When H2 adsorbed on a full inhibitor layer of trimethylamine (bound by NMe3 → C3H8N* + ½ H2; 3.4 per nm²) on bare (110) face of tungsten (1.48 nm² supercell) is calculated with r²SCAN+rVV10, the interatomic distance of the closest molecule–surface hydrogen–hydrogen pair is 2.47 Å and the net QTAIM (Bader) charge of the adsorbed species is -0.01 e.
When H2 adsorbed on amorphous HfO2 with 6.7 OH/nm² after Mo(cht)(CO)3 → Mo(cht)(CO)2* + CO (1.19 nm² supercell) is calculated with r²SCAN+rVV10 (remark: one patch of a glass that a learned potential made; the precursor's own reaction is doubtful; the reference surface relaxed to a lower form), the interatomic distance of the closest molecule–surface hydrogen–hydrogen pair is 2.24 Å and the net QTAIM (Bader) charge of the adsorbed species is 0.00 e.